## PuBa2LiO6 (space group Fm-3m, No. 225)
r²SCAN+U results
nearest neighbours (Pu–O): 2.00 Å
nearest neighbours (Li–O): 2.17 Å
nearest neighbours (Ba–O): 2.95 Å

## Pd2PtAg2Au2 (space group C2/m)
r²SCAN results
nearest neighbours (Pd–Ag): 2.78 Å
nearest neighbours (Pd–Pt): 2.80 Å
nearest neighbours (Pt–Au): 2.80 Å

## YSr2SbO6 (space group R-3, No. 148)
r²SCAN results
volume: 14.1 Å³/atom

## NbVWMo3 (space group P21/m)
r²SCAN results
calculated band gap with spin-orbit coupling: 0.00 eV

## Cu13P2 (space group P-1, No. 2)
r²SCAN results
mean Bader basin volume (Cu): 11.5 Å³
mean Bader basin volume (P): 14.2 Å³

## Ba4Se3Cl (space group I4/mmm)
r²SCAN+rVV10 results
colour CIELAB (L*): 34
colour CIELAB (a*): -3
colour CIELAB (b*): -13
colour CIELAB (C*): 14

## Ca6Bi3P (space group P21/c)
HSE results
calculated band gap: 1.06 eV

## GaCo2Ho6 (space group Immm, No. 71)
r²SCAN results
Neel temperature without 4f moments: 65 K
mean field temperature without 4f moments: 288 K
Curie Weiss temperature without 4f moments: 255 K

## IrZnSr2O6 (space group I4/m, No. 87)
r²SCAN results
electrons per atom (filled shells, Zn 3d): 9.9
band centre from the valence band top (filled shells, Zn 3d): -5.04 eV
electrons per atom (filled shells, Ir 5d): 6.0
band centre from the valence band top (filled shells, Ir 5d): -5.24 eV
electrons per atom (filled shells, O 2p): 5.1
band centre from the valence band top (filled shells, O 2p): -2.98 eV

## MnF3 (manganic fluoride) (space group C2/c, No. 15)
HSE results
calculated band gap: 2.38 eV

## RhAlF6 (space group R-3, No. 148)
r²SCAN results
mean Bader charge (Al): 2.65 e
mean Bader charge (Rh): 1.77 e
mean Bader charge (F): -0.74 e

## CaLa2In3Te6 (space group C2/m)
r²SCAN+rVV10 results
nearest neighbours (La–Te): 3.17 Å
nearest neighbours (Ca–Te): 3.20 Å
nearest neighbours (In–Te): 3.26 Å

## Sn5AgSr2 (space group I4mm, No. 107)
r²SCAN results
nearest neighbours (Ag–Sn): 2.84 Å
nearest neighbours (Sn–Sn): 3.06 Å
nearest neighbours (Sr–Sn): 3.39 Å

## Ac(OH)2Br (space group P21/m)
r²SCAN results
field gradient Vzz (Ac): 26.5 ×10²¹ V/m²
field gradient's asymmetry (Ac): 0.22
field gradient Vzz (Br): 4.71 ×10²¹ V/m²
field gradient's asymmetry (Br): 0.35
quadrupole coupling size (Br): 35.2 MHz
highest NQR line (Br): 17.9 MHz

## GaCu6Ge (space group Pmm2, No. 25)
r²SCAN results
volume: 12.2 Å³/atom

## Mn4Sb3 (space group C2/m, No. 12)
r²SCAN results
states at Fermi level with spin-orbit coupling: 0.40 per eV per atom

## InPd6Sc (space group P4/mmm, No. 123)
r²SCAN results
states at the Fermi level: 0.68 per eV per atom

## NaScH2P2O8 (space group Cc, No. 9)
r²SCAN results
gap slope with pressure: 51.2 meV/GPa
calculated gap slope with log volume: -2.87 eV
calculated least direct gap slope with log volume: -3.08 eV
hydrostatic bulk modulus: 56.0 GPa

## Na2TlCrBr6 (space group R3)
r²SCAN+U+rVV10 results
mean Bader charge (Na): 0.87 e
mean Bader charge (Tl): 0.69 e
mean Bader charge (Cr): 1.51 e
mean Bader charge (Br): -0.66 e

## MnSrBaSe3 (space group Pnma, No. 62)
r²SCAN+rVV10 results
electron mass (along b): 0.49 m_e
electron mass (along a): 0.69 m_e
electron mass (along c): 0.87 m_e

## Ru3Sc3As2P (space group P-62m, No. 189)
r²SCAN results
states at the Fermi level per eV per atom of its element (Sc 3d): 0.34
states at the Fermi level per eV per atom of its element (Ru 4d): 0.39
states at the Fermi level per eV per atom of its element (As 4s): 0.007
states at the Fermi level per eV per atom of its element (As 4p): 0.041
states at the Fermi level per eV per atom of its element (P 3p): 0.16

## BaSbTe2F (space group P4/nmm, No. 129)
r²SCAN+rVV10 results
formation energy: -1.73 eV/atom

## Pt2CoRb2Se4 (space group C2/m, No. 12)
r²SCAN+rVV10 results
sizes of spin moments (with spin-orbit coupling, Co): 1.11 μB

## AcLiOI2 (space group P4/nmm, No. 129)
r²SCAN+rVV10 results
nearest neighbours (Ac–O): 2.48 Å
nearest neighbours (Li–I): 2.83 Å